Crystal; Space group; Functional; Result
SrLa3Pt8; R3m; DFT (r2SCAN); "C11 234 GPa; C12 111 GPa; C13 105 GPa; C33 241 GPa; C44 53.9 GPa; C14 -10.2 GPa"
EuGe; Cmcm; DFT (r2SCAN); "C11 89.8 GPa; C12 29.9 GPa; C13 28.1 GPa; C22 101 GPa; C23 21.0 GPa; C33 107 GPa"
MoNi6Ga; P4/mmm; DFT (r2SCAN); "C11 320 GPa; C12 181 GPa; C13 182 GPa; C33 306 GPa; C44 125 GPa; C66 128 GPa"
CdUO4; R-3m; DFT (r2SCAN); "C11 252 GPa; C12 140 GPa; C13 137 GPa; C33 206 GPa; C44 60.6 GPa; C14 27.6 GPa"
CsHSO4; P21/c; DFT (r2SCAN); "C44 11.3 GPa; C55 6.3 GPa; C66 7.4 GPa; C15 0.1 GPa; C25 0.2 GPa; C35 -6.4 GPa"
Fe2Pd3Pt3; Pmmm; DFT (r2SCAN); "C44 102 GPa; C55 104 GPa; C66 108 GPa"
Hf(SO4)2·4H2O; Fddd; r2SCAN+rVV10; "C44 27.9 GPa; C55 6.4 GPa; C66 40.7 GPa"
C6H20CuNiO16; P-1; r2SCAN+U+rVV10; "C44 16.4 GPa; C55 11.9 GPa; C66 11.9 GPa; C14 -4.7 GPa; C15 8.2 GPa; C16 -12.1 GPa"